[PBEsol] Al2Co (Fm-3m, no. 225), (331) slab, no spin: WF = 4.4 eV
[r2SCAN] AlIn2AgO5 (P-6m2, no. 187): heat of formation = -2.0 eV/atom
[r2SCAN] CuPt-ordered In0.5Al0.5P: shear modulus G = 42 GPa, Young's modulus = 106 GPa
[r2SCAN] Al4Be2Fe (Cmcm, no. 63): heat of formation = -0.1 eV/atom
[r2SCAN+rVV10] ordered NiTe0.5S1.5 (P4332, no. 212): net magnetization = 0.0 μB/atom
[Boltzmann equation in the hybrid HSE06] TaAg3Te4 (P-43m, no. 215), temperature: 300: orientation-averaged phonon thermal conductivity at 300 K calculated with the HSE06 hybrid functional = 2.12 W/mK, lattice thermal conductivity along the least conductive direction at 300 K (BTE, HSE06) = 2.12 W/mK, κ_L,max/κ_L,min at 300 K (HSE06, BTE) = 1.00, mean relative phonon linewidth at 300 K (BTE, HSE06) = 2.68 %, wave-like tunneling fraction of κ_L at 300 K from the Boltzmann transport equation with HSE06 = 2.37 %
[r2SCAN+rVV10] PbSb2O6 (P-31m): net magnetization = 0.0 μB/atom
[r2SCAN+rVV10] InTe2 (P-3m1, no. 164): cell volume per atom = 30 Å³ per atom
[r2SCAN] BeSnP2 (I-42d): heat of formation = -0.3 eV/atom
[r2SCAN] Bi3Na (Cmmm, no. 65): intermediate-to-maximum principal plasma frequency ratio = 0.90, solar absorptivity of a planar surface = 33 %, daylight transmittance at a film thickness of 10 nm = 19 %, −ε′/ε″ (633 nm) = 0.63, reflectivity at 633 nm = 69 %, ΔR between polarizations at 633 nm = 25 points
[r2SCAN] Mg2Tm5S8 (I4/mmm, no. 139): cell volume per atom = 21 Å³ per atom
[G0W0@r2SCAN] Sc2AsS (P4/mmm): excited-electron lifetime at 2 eV from one-shot GW = 2.9 fs, inelastic mean free path (IMFP) of 2 eV electrons from G₀W₀ = 0.7 nm, inelastic mean free path (IMFP) of 5 eV electrons from G₀W₀ = 0.7 nm, G0W0 hole lifetime at 2 eV = 16.4 fs, hole IMFP at 2 eV (G0W0) = 9.2 nm
[HSE06] IrInS3 (R-3, no. 148), temperature: 300: HSE06 BTE lattice thermal conductivity κ_L in the best-conducting direction at 300 K = 10.17 W/mK, mean phonon thermal conductivity κ_ph at 300 K for isotopically pure material (Boltzmann transport, HSE06) = 8.88 W/mK, relative contribution of four-phonon processes to the scattering of heat-carrying modes at 300 K, from the Boltzmann transport equation with HSE06 = 7.5 %, HSE06 BTE mean free path Λ_50 at 50% thermal conductivity accumulation at 300 K = 95.0 nm, BTE-calculated a-axis lattice thermal conductivity κ_L at T = 300 K at the HSE06 level = 10.17 W/mK, HSE06-BTE κ_l ∥ b at 300 K = 10.17 W/mK
[HSE06] MgAl14O30N2H6 (P-1, no. 2): calculated bandgap = 2.6 eV
[r2SCAN+U] ordered Na0.5Li0.5Ag3NiPdO6 (R3, no. 146): heat of formation = -0.8 eV/atom
[HSE06] PbPoO3 (R3c, no. 161): calculated E_g^dir = 3.87 eV
[r2SCAN+U] Ni9O14 (P-1): net magnetization = 0.0 μB/atom
[r2SCAN] BiInNi2ZrTh (Fdd2, no. 43): shear modulus G = 56 GPa, Young's modulus = 142 GPa
[at 0 K, r2SCAN] SnAl4BaTe8 (C2, no. 5): maximum clamped Pockels coefficient r^S = 26.69 pm/V, clamped n³r along the optimal direction = 529.7 pm/V, maximum clamped n³r/ε (ε along the applied field) = 25.16 pm/V
[r2SCAN] Al10MgCa4C10 (C2/m, no. 12): volumetric mass density = 3.01 g/cm^3, energy relative to competing phases = 10 meV per atom, atomisation energy per atom = 5.20 eV/atom
[HSE06] BaCu2S2 (I4/mmm): calculated bandgap = 1.4 eV; vs measured: BaCu2S2 (α, Pnma): band gap = 2.3 eV
[HSE06] MoMg3O6 (R3, no. 146): static dielectric constant ε_0 = 18
[r2SCAN+DMFT at 600 K with a fixed double counting] Sn3Mn4Ca4Sb (P4mm, no. 99), double counting: fixed, bands: r2scan, kelvin: 600: change in resistivity ρ on lowering the assumed scattering rate from Γ to Γ/10 = 5 %, thermoelectric power factor S²σ of the paramagnetic phase at 600 K from DMFT = 2.9 μW/(cm K²), paramagnetic DMFT electronic thermal conductivity at 600 K = 1.6 W/mK
[r2SCAN] W3Si2O13 (R-3, no. 148): shear modulus G = 44 GPa, Young's modulus = 100 GPa